Simulation summary

Al₄IrCaSi₂ in P4/mmm, Ta_Ca defect, 1 in 4 | WC (remark: doubtful: it includes the strain energy of another functional's geometry) | substitution energy: 4.0 eV